compound & symmetry & system & method & remark & D(E) averaged from about 0.4 eV below to about 0.4 eV above EF [states/eV per atom] \\
\hline
hexagonal Y2AuCuSi2 & P-6m2, No. 187 & - & PBEsol & - & 0.469 \\
Pd4Si & Fdd2 & Ge substituting for Si, 12.5% Ge & PBEsol & doubtful: the cells may differ in a second way, such as a distortion that only some of them made, so their differences needn't come from the stated change & 0.483 \\
rhombohedral Ti2NAs & R3m, No. 160 & - & r2SCAN & - & 0.260 \\
tetragonal PtPd9Sn2 & P4/mmm, No. 123 & - & PBEsol & - & 0.921 \\
SrIrSi & P4/nmm & neutral Sr vacancy, 24-atom cell & r2SCAN & - & 0.474 \\
monoclinic Mg3ScZr2 & C2/m, No. 12 & - & WC & - & 0.932 \\
rhombohedral SrTa3O6 & R3m, No. 160 & tungsten incorporated on the tantalum sublattice, 1 in every 15 substituted & OFR2 & - & 0.387 \\
tetragonal Au14AgAl & P4/mmm, No. 123 & neutral gold vacancy (site 4 of 5), 32 atoms/cell & PBEsol & - & 0.303 \\